Calculated properties

Formula & Symmetry & Case & measured & Functional & Remark & Result \\
\hline
LuTa7O19 & P-6c2 & (0001) surface & - & r2SCAN meta-GGA & - & surface energy 1.56 J/m2 \\
LaYGa$_{2}$O$_{6}$ & No. 26 & - & - & r2SCAN meta-GGA & - & density 6.71 g/cm³; energy above competing phases 37 meV/atom; cohesive energy 6.04 eV/atom \\
Sr3Cu4Tc2O9 & Cmme & - & - & r2SCAN+U & - & formation energy -1.78 eV/atom \\
Fe$_{4}$GeO$_{8}$ & No. 186 & - & - & r2SCAN meta-GGA & - & largest atomic moment 3.77 μB; magnetisation 0.00 T; lead of parallel spins over the best other order -245 meV per magnetic atom \\
ScGaTe$_{2}$Se & No. 12 & - & - & r2SCAN+rVV10 & - & net magnetic moment 0.00 μB/atom \\
BiRhRuO6 & Pc & no spin & - & r2SCAN+rVV10 & - & formation energy -1.12 eV/atom \\
Fe$_{5}$Co$_{3}$Al$_{20}$ & No. 38 & (001) face & - & r2SCAN meta-GGA & - & surface energy 1.65 J/m2 \\
CaF$_{2}$ (calcium difluoride) & No. 136 & - & CaF2 (Fm-3m): shear modulus 40.9 GPa (polycrystal), Young's modulus 96 GPa & r2SCAN meta-GGA & - & shear modulus 23 GPa; Young's modulus 63 GPa \\
Ta$_{2}$S$_{5}$ & No. 11 & - & - & r2SCAN+rVV10 & - & formation energy -1.05 eV/atom \\
Pd$_{5}$As$_{3}$ & No. 5 & - & - & r2SCAN+rVV10 & - & density 9.70 g/cm³; energy above competing phases 70 meV/atom; cohesive energy 4.24 eV/atom; states at Fermi level 0.45 per eV per atom \\
CsCuMoS$_{4}$ & No. 82 & - & - & HSE06 hybrid DFT & - & calculated least direct gap 2.56 eV \\
Ti$_{3}$WN$_{6}$ & No. 6 & - & - & r2SCAN meta-GGA & - & formation energy -1.17 eV/atom \\
ScIrS$_{3}$ & No. 166 & - & - & r2SCAN+rVV10 & - & density 5.72 g/cm³; energy above competing phases 135 meV/atom; cohesive energy 5.44 eV/atom \\
MgCoC & No. 156 & - & - & r2SCAN meta-GGA & - & volume 13.8 Å³/atom \\
MgZn$_{2}$GaN$_{3}$ & No. 160 & - & - & r2SCAN meta-GGA & - & density 5.39 g/cm³; energy above competing phases 40 meV/atom; cohesive energy 3.52 eV/atom \\
TiTaC$_{2}$ & No. 166 & - & - & r2SCAN+DMFT at 600 K with a fixed double counting, paramagnetic & - & paramagnet's gap by DMFT 0.0 eV; mass enhancement by DMFT 1.00; electronic heat capacity coefficient γ by DMFT, per formula unit 2.8 mJ/(mol K²); largest instantaneous local moment along one axis by DMFT 1.48 μB; paramagnet's largest lasting local moment along one axis by DMFT 0.00 μB \\
Hg3Cd4Te6I2 & P3m1 & (02-21) surface & - & r2SCAN+rVV10 & perhaps lowered by a distortion & surface energy 0.31 J/m2 \\
YIn$_{3}$O$_{6}$ & No. 13 & - & - & r2SCAN meta-GGA & - & formation energy -2.33 eV/atom \\
NaLaFeTcO$_{6}$ & No. 11 & - & - & r2SCAN+U & - & shear modulus 82 GPa; Young's modulus 212 GPa \\
YFeC & No. 62 & - & - & r2SCAN meta-GGA & the magnetic order is undecided & largest atomic moment 1.20 μB; magnetisation 0.00 T; size of the spin polarisation at Fermi level 0.00 %; lead of parallel spins over the best other order -2.3 meV per magnetic atom \\
InAlSnO$_{5}$ & No. 58 & - & - & r2SCAN+rVV10 & - & volume 14.2 Å³/atom \\
Cu$_{2}$Zn$_{3}$O$_{4}$ & No. 1 & - & - & r2SCAN meta-GGA & - & formation energy -1.20 eV/atom \\
TiTaCr & P4122 & - & - & r2SCAN meta-GGA & - & volume 15.7 Å³/atom \\
TaOI$_{2}$Br & No. 12 & - & - & r2SCAN+rVV10 & - & bulk modulus 26 GPa \\
W$_{2}$Mo$_{2}$CH$_{2}$ & No. 55 & - & - & r2SCAN meta-GGA & - & density 13.21 g/cm³; energy above competing phases 98 meV/atom; cohesive energy 5.67 eV/atom; states at Fermi level 0.34 per eV per atom \\
Pd$_{3}$Sb & No. 139 & - & - & r2SCAN meta-GGA & - & formation energy -0.37 eV/atom \\
Ag$_{3}$ZnFe$_{3}$F$_{14}$ & No. 166 & - & - & r2SCAN meta-GGA & - & shear modulus 33 GPa; Young's modulus 85 GPa \\
Nb$_{4}$P$_{3}$N & No. 162 & - & - & r2SCAN+rVV10 & - & formation energy -1.09 eV/atom \\
Ga2SnO3 & P-3m1 & - & - & r2SCAN+rVV10 & - & volume 16.2 Å³/atom \\
PbTiO$_{2}$ & No. 14 & NSP calculation & - & r2SCAN+U+rVV10 & - & volume 15.6 Å³/atom \\
YAuF6 & Pna21 & - & - & r2SCAN+rVV10 & - & formation energy -2.84 eV/atom \\
GeO$_{2}$ (germanium oxide) & No. 14 & - & GeO2 (amorphous, vitreous): Young's modulus 43.3 GPa (298 K), shear modulus 18.1 GPa (298 K); GeO2 (rutile, P42/mnm): bulk modulus 257.6 GPa (ultrasonics) & HSE06 hybrid DFT & - & Young's modulus in HSE06 380 GPa; shear modulus in HSE06 151 GPa; bulk modulus 261 GPa \\